| crystal | symmetry | functional | E<sub>form</sub> [eV/atom] |
|---|---|---|---|
| BaGa<sub>2</sub>H (barium gallium hydride) | No. 156 | r²SCAN | -0.5 |
| TbAuGe<sub>2</sub> (terbium gold germanide) | No. 71 | r²SCAN | -0.6 |
| Rb<sub>2</sub>NaHoF<sub>6</sub> (rubidium sodium holmium fluoride) | No. 87 | HSE06 | -3.5 |
| Ce2Lu2O7 | P-4m2 | r²SCAN | -3.7 |